Calculations on trigonal ordered Cd$_{0.5}$Zn$_{0.5}$Se (P3m1) with PET-OMAD-S (machine-learned potential) yield an atomic volume of 25 Å3/atom.

Calculations on a substitutional Cu impurity at the Zn site (CuZn) in cubic ordered Mg$_{0.75}$Zn$_{0.25}$O (Pm$\bar{3}$m) (1 in 4) with GGA-PBEsol (remark: doubtful) yield a total spin moment m$_{s}$ of the cell of 1 Bohr magnetons and a maximum spin magnetic moment on a single atom of 0.548 Bohr magnetons.

Calculations on the (11-20) surface of 2H-CuScO2 (P63/mmc) (8.0 Å film) with GGA-PBEsol yield a valence band maximum below the vacuum level of 4.2 eV.

With r²SCAN+D4, we obtain for the (10$\bar{1}$0) surface of lonsdaleite (C) (P6$_{3}$/mmc) (10.8 Å film, hydrogen-capped) (remark: doubtful: it includes the strain energy of another functional's geometry) an E$_{surf}$ with the bulk solid and H$_{2}$ molecules as reference states of -0.506 J m-2.

Calculations on a neutral C vacancy (VC) (site 5 of 5) in 15R-SiC (70-atom cell) with r2SCAN meta-GGA yield an average nearest-neighbor outward relaxation at the defect site of -0.028 angstrom and a maximum displacement of a host atom from its unrelaxed position of 0.052 angstrom.

With GGA-PBE, we obtain for the (10$\bar{1}$0) surface of trigonal Cu$_{2}$Al$_{3}$ (P$\bar{3}$m1) (7.2 Å film) a mean nearest-neighbor separation of 2.494 angstrom, a slab thickness d between the centres of the outermost atoms of 5.885 angstrom and a minimum atomic pair distance r$_{min}$ of 2.465 angstrom.

Calculations on tetragonal LiZnPTe$_{4}$ (I$\bar{4}$) with PET-OMAD-S (machine-learned potential) yield an E$_{f}$ of -0.2 eV atom⁻¹.

With BLYP, we obtain for a neutral K vacancy (VK) in orthorhombic KNbO$_{3}$ (30-atom cell) (remark: doubtful) a total spin moment m$_{s}$ of the cell of 0.330 Bohr magnetons and a maximum spin magnetic moment on a single atom of 0.030 Bohr magnetons.

With PBE+D3(BJ), we obtain for a 2D form of rhombohedral Sb₂SSeTe (R3m, #160) (3 layers) a cleavage energy E$_{cl}$ of 0.4 J m-2.

Calculations on neutral antisite Si on the Ge sublattice (SiGe) in zinc-blende Si$_{0.5}$Ge$_{0.5}$ (32-atom cell) with HSE06@PBE yield a theoretical largest eigenvalue gap in the neighborhood of the Fermi level of 1.128 eV and a theoretical energy gap between occupied and unoccupied states of 1.128 eV. Experiment gives Si0.5Ge0.5 (alloy, amorphous) an optical gap of 1.43 eV (film, hydrogenated a-Si,Ge:H, about 50 at.% Ge, magnetron sputtered, Tauc plot).

Calculations on Zn substituting for Ni in PtNiSi2 (Pmn21) (1 in 8) with DFT-LDA yield an average DOS within approximately ±0.4 eV of the Fermi level of 0.312 states/eV per atom.

Calculations on the (110) surface of B2 AlFe (4.0 Å film) with MEAM (force field) yield a surface energy σ of 1.5 J m-2.